We ran r2SCAN on r2SCAN+rVV10 geometries on one H2O molecule in a-SiO_x with x = 1.75 (simulation cell: Si40O70) (remark: not checked against measurements; the glass is a bond-switching model) and found that its ΔE_sol (free gas → lowest-energy site, negative if exothermic, median over 5 cells) is -0.42 eV.

We ran rev-vdW-DF2 on r2SCAN+rVV10 geometries on one HF molecule in organosilicate glass (SiCOH) with one methyl group to three Si (modelled as Si30C10O55H30) (remark: not checked against measurements; the glass is a bond-switching model) and found that its ΔE_sol (free gas → lowest-energy site, negative if exothermic, median over 5 cells) is -0.50 eV.

When one H2O molecule in amorphous Sc2O3 is calculated with r2SCAN on r2SCAN+rVV10 geometries (remark: not checked against measurements; a learned potential made the glass; for the intact gas, which may also react with the glass), the ΔE_sol (free gas → lowest-energy site, negative if exothermic, median over 5 cells) is 0.09 eV.

We ran r2SCAN+rVV10 on one He atom in amorphous Zr2Al2O7 (remark: not checked against measurements; a learned potential made the glass) and found that its ΔE_sol (free gas → lowest-energy site, negative if exothermic, median over 5 cells) is 0.21 eV and its ZPE-corrected solution energy at the most stable site (relative to the free gas, negative if bound, median of 5 cells) is 0.26 eV.

When one CO2 molecule in SiO2 in a low-density amorphous state is calculated with r2SCAN+rVV10 (remark: not checked against measurements; the glass is a bond-switching model), the ΔE_sol (free gas → lowest-energy site, negative if exothermic, median over 5 cells) is -0.45 eV and the ZPE-corrected solution energy at the most stable site (relative to the free gas, negative if bound, median of 5 cells) is -0.43 eV.

We ran PBE0-D3(BJ) on r2SCAN+rVV10 geometries on one H2O molecule in amorphous HfAl2O5 (remark: not checked against measurements; a learned potential made the glass; for the intact gas, which may also react with the glass; in some cells counted from a lower form of the glass) and found that its ΔE_sol (free gas → lowest-energy site, negative if exothermic, median over 5 cells) is -0.48 eV.

When one NO molecule in hydrogenated a-SiCN containing 39 atom % H (Si36N22C28H54 supercell) is calculated with r2SCAN+rVV10 (remark: not checked against measurements; the glass is a bond-switching model; the search can miss sites where the gas takes an electron or reacts), the ΔE_sol (free gas → lowest-energy site, negative if exothermic, median over 5 cells) is -0.30 eV and the ZPE-corrected solution energy at the most stable site (relative to the free gas, negative if bound, median of 5 cells) is -0.28 eV.

We ran r2SCAN+rVV10 on one Ar atom in a-SiOC (9 at.% C, H-free, Si42C10O64 supercell) (remark: not checked against measurements; the glass is a bond-switching model) and found that its ΔE_sol (free gas → lowest-energy site, negative if exothermic, median over 5 cells) is -0.27 eV and its ZPE-corrected solution energy at the most stable site (relative to the free gas, negative if bound, median of 5 cells) is -0.26 eV.

When one Ne atom in hydrogenated amorphous silicon nitride (SiN:H) with 20% H (modelled as Si44N62H26) is calculated with rev-vdW-DF2 on r2SCAN+rVV10 geometries (remark: not checked against measurements; the glass is a bond-switching model), the ΔE_sol (free gas → lowest-energy site, negative if exothermic, median over 5 cells) is 0.03 eV.

When one Kr atom in threefold-coordinated (sp²) amorphous BN is calculated with r2SCAN+rVV10 (remark: not checked against measurements; the glass is a bond-switching model), the ΔE_sol (free gas → lowest-energy site, negative if exothermic, median over 5 cells) is -0.27 eV and the ZPE-corrected solution energy at the most stable site (relative to the free gas, negative if bound, median of 5 cells) is -0.25 eV.

We ran r2SCAN on r2SCAN+rVV10 geometries on one Ne atom in amorphous SiC:H dielectric whose H atomic fraction is 42% (represented by Si40C44H60) (remark: not checked against measurements; the glass is a bond-switching model) and found that its ΔE_sol (free gas → lowest-energy site, negative if exothermic, median over 5 cells) is -0.01 eV.

We ran rev-vdW-DF2 on r2SCAN+rVV10 geometries on one N2 molecule in porous organosilicate glass (SiCOH) with two methyl groups to three Si (modelled as Si27C18O45H54) (remark: not checked against measurements; the glass is a bond-switching model) and found that its ΔE_sol (free gas → lowest-energy site, negative if exothermic, median over 5 cells) is -0.20 eV.

When one Kr atom in amorphous SiO2 with one OH group to six Si (modelled as Si36O75H6) is calculated with r2SCAN on r2SCAN+rVV10 geometries (remark: not checked against measurements; the glass is a bond-switching model), the ΔE_sol (free gas → lowest-energy site, negative if exothermic, median over 5 cells) is -0.05 eV.

We ran r2SCAN+rVV10 on one H2O molecule in amorphous Y2O3 (remark: not checked against measurements; a learned potential made the glass; for the intact gas, which may also react with the glass) and found that its ΔE_sol (free gas → lowest-energy site, negative if exothermic, median over 5 cells) is -1.11 eV and its ZPE-corrected solution energy at the most stable site (relative to the free gas, negative if bound, median of 5 cells) is -1.00 eV.

We ran rev-vdW-DF2 on r2SCAN+rVV10 geometries on one Kr atom in amorphous Si40O40N18C10H14 cell representing SiOCN with 11 at.% H (remark: not checked against measurements; the glass is a bond-switching model) and found that its ΔE_sol (free gas → lowest-energy site, negative if exothermic, median over 5 cells) is -0.32 eV.

When one He atom in vitreous TiO2 is calculated with r2SCAN+rVV10 (remark: not checked against measurements; a learned potential made the glass), the ΔE_sol (free gas → lowest-energy site, negative if exothermic, median over 5 cells) is 0.12 eV and the ZPE-corrected solution energy at the most stable site (relative to the free gas, negative if bound, median of 5 cells) is 0.17 eV.

When one H2 molecule in hydrogenated a-SiCN containing 21 atom % H (Si46N32C26H28 supercell) is calculated with r2SCAN+rVV10 (remark: not checked against measurements; the glass is a bond-switching model; for the intact gas, which may also react with the glass), the ΔE_sol (free gas → lowest-energy site, negative if exothermic, median over 5 cells) is -0.15 eV and the ZPE-corrected solution energy at the most stable site (relative to the free gas, negative if bound, median of 5 cells) is -0.09 eV.

We ran r2SCAN on r2SCAN+rVV10 geometries on one N2 molecule in vitreous AlN (remark: not checked against measurements; a learned potential made the glass; for the intact gas, which may also react with the glass; in some cells the gas is partly an ion, which semilocal DFT favours) and found that its ΔE_sol (free gas → lowest-energy site, negative if exothermic, median over 5 cells) is 2.86 eV.

When one CO molecule in hydrogenated amorphous silicon (a-Si:H) containing 10% hydrogen (H12Si108 supercell) is calculated with rev-vdW-DF2 on r2SCAN+rVV10 geometries (remark: not checked against measurements; a learned potential made the glass; for the intact gas, which may also react with the glass), the ΔE_sol (free gas → lowest-energy site, negative if exothermic, median over 5 cells) is 0.00 eV.

When one CH4 molecule in hydrogenated amorphous carbon with 36 atomic percent hydrogen (simulated as C96H54) is calculated with rev-vdW-DF2 on r2SCAN+rVV10 geometries (remark: not checked against measurements; the glass is a bond-switching model), the ΔE_sol (free gas → lowest-energy site, negative if exothermic, median over 5 cells) is -0.27 eV.

When one CO2 molecule in vitreous Si4O5N2 is calculated with r2SCAN+rVV10 (remark: not checked against measurements; a learned potential made the glass; for the intact gas, which may also react with the glass), the ΔE_sol (free gas → lowest-energy site, negative if exothermic, median over 5 cells) is -0.46 eV and the ZPE-corrected solution energy at the most stable site (relative to the free gas, negative if bound, median of 5 cells) is -0.42 eV.

We ran PBE0-D3(BJ) on r2SCAN+rVV10 geometries on one NH3 molecule in CH2-bridged OSG (SiCOH) with CH2 at 25% of the bridging sites (modeled as Si32C16O48H32) (remark: not checked against measurements; the glass is a bond-switching model) and found that its ΔE_sol (free gas → lowest-energy site, negative if exothermic, median over 5 cells) is -0.50 eV.

When one Kr atom in vitreous Si3N4 is calculated with r2SCAN+rVV10 (remark: not checked against measurements; a learned potential made the glass), the ΔE_sol (free gas → lowest-energy site, negative if exothermic, median over 5 cells) is 1.86 eV and the ZPE-corrected solution energy at the most stable site (relative to the free gas, negative if bound, median of 5 cells) is 1.89 eV.

When one Xe atom in phosphosilicate glass with one P to eight Si (modelled as Si32P4O74) is calculated with r2SCAN on r2SCAN+rVV10 geometries (remark: not checked against measurements; the glass is a bond-switching model; in some cells counted from a lower form of the glass), the ΔE_sol (free gas → lowest-energy site, negative if exothermic, median over 5 cells) is 0.19 eV.